SiO2(101) surface (α-cristobalite) bearing 4.9 OH/nm² as single silanols, reaction O-H* + AlEt3 → O-AlEt2* + C2H6 (first ligand exchange), surface supercell of 1.63 nm² by ωB97M-V//r2SCAN+rVV10 (remark: r2SCAN+rVV10 missed its lab check on barriers) => activation barrier relative to the adsorbed state 0.68 eV, TS energy vs. separated reactants -0.66 eV, reverse reaction barrier relative to the adsorbed product state 1.86 eV
NH2/H-terminated Si(100)-(2×1) (one of each per dimer, all NH2 on the same side of the dimer row), reaction N-H* + SiH(NMe2)3 → N-SiH(NMe2)2* + HNMe2 (first ligand exchange), simulation cell of area 1.18 nm² by HSE06-D3(BJ)//r2SCAN+rVV10 with a ωB97M-V cluster correction (remark: r2SCAN+rVV10 missed its lab check on barriers) => energy barrier relative to the adsorbed reactants 1.32 eV, energy of the transition state with respect to the infinitely separated reactants 0.66 eV, reverse barrier height measured from the adsorbed product state 1.51 eV, overall barrier for reaction and desorption, taken as the largest uphill energy difference from any earlier to any later state 1.32 eV